According to RPBE//r2SCAN+rVV10, the etch step (*O)2SnF2 + H2O(g) → (*O)SnF2(OH) + *OH (H2O breaking the Sn-O back bond; once the site has reacted with 1 HF; Sn in place of the reacting Si atom; the site also has a dative bond to *OH) on α-cristobalite SiO2(101) with 4.9 single silanols per nm² (1.63 nm² cell) (remark: not checked against measurements; other bonds change too) has a ΔE_rxn (separated reactants → product, best site found) of -0.13 eV.

According to rev-vdW-DF2, Mo on W's site in free-standing monolayer 2H-WS2 (remark: a lower bound, as the guest's own compounds aren't counted; not checked against measurements) has an E_f (q = 0, W-rich, μ_Mo = μ(bcc Mo)) of -0.21 eV and an E_f (q = 0, S-rich, μ_Mo = μ(bcc Mo)) of -2.70 eV.

According to binary-encounter-Bethe (BEB) theory on Hartree-Fock orbitals with an ωB97M-V threshold, gaseous Sn(allyl) (name: (allyl)tin) (remark: not checked against measurements) has a total ionization cross section at an incident electron energy of 50 eV of 12.4 Å², a total ionization cross section at an incident electron energy of 70 eV of 12.3 Å², a total ionization cross section at an incident electron energy of 100 eV of 11.4 Å², a total ionization cross section at an incident electron energy of 200 eV of 8.54 Å², a total ionization cross section at an incident electron energy of 500 eV of 4.79 Å² and a total ionization cross section at an incident electron energy of 1000 eV of 2.85 Å².

At the r2SCAN+rVV10 level, a free-standing (010) slab of monoclinic (P21/c) HfO2 with 5 cation layers (clean slab) (remark: not checked against measurements; it may have no barrier to the lower form; only metastable) shows a vertical distance from cation layer 1 to cation layer 2, counted from the face where the vacuum level is higher of 2.381 Å, a vertical distance from cation layer 2 to cation layer 3, counted from the face where the vacuum level is higher of 2.627 Å, a vertical distance from cation layer 3 to cation layer 4, counted from the face where the vacuum level is higher of 2.588 Å and a vertical distance from cation layer 4 to cation layer 5, counted from the face where the vacuum level is higher of 2.585 Å.

According to LAK on r2SCAN geometries, an O atom (bonded to 1 In, 1 Ga and 2 Zn; 3.01 Å from the defect) at an O vacancy holding one H (charge -1; as H on metal; the missing O was bonded to 3 In; nearest metals In at 1.9 Å, In at 2.0 Å, In at 2.2 Å, Zn at 3.0 Å and In at 3.1 Å) in non-crystalline InGaZnO4 (remark: such values missed their lab check; a learned potential made the glass; it may ionize in a larger cell; metals trap two of the electrons, and in HSE06 such forms are almost never as stable as charge +1) has an oxygen-17 quadrupolar coupling C_Q of -2.13 MHz.

According to optB88-vdW//rev-vdW-DF2, SiH4* + Cl* → SiH3* + HCl* on Si-terminated CoSi2(111) (remark: not checked against measurements; an adsorbed state has a lower form, perhaps behind a barrier) has a reaction energy at infinite separation of the adsorbed species of 0.16 eV.

According to DFT-r2SCAN, a Zn atom (bonded to 4 O; 3.26 Å from the defect) at an O vacancy (charge +2; the missing O was bonded to 1 In and 3 Zn; nearest metals Zn at 1.9 Å, In at 2.1 Å, Zn at 2.2 Å, Zn at 3.1 Å and Zn at 3.2 Å) in amorphous ternary oxide containing indium and zinc in a mole ratio of 1 to 1 (remark: not checked against measurements; a learned potential made the glass; without the cell's charged background, about 0.2 eV higher per unit of positive charge; with the core hole its sign may differ) has an initial-state zinc 1s core-electron binding energy minus its mean value in the film without defects of -0.43 eV and a defect-induced initial-state shift in the Zn 1s binding energy of the same atom of 0.08 eV.

At the DLPNO-CCSD(T)/CBS//B3LYP-D4 plus ωB97M-V/SMD solvation level, water-induced Si–Si bond scission in the Si(OH)3-SiH3 cluster model of silicon in aqueous solution (1 further explicit water, in pure water, associative path) (remark: this method missed its lab check) shows a maximum Gibbs energy rise from the reactants or any minimum to a later transition state at 25 °C of 128.6 kJ mol⁻¹ and a common logarithm of the transition-state theory (TST) rate per bond per second in pure water at 25 °C of -9.7.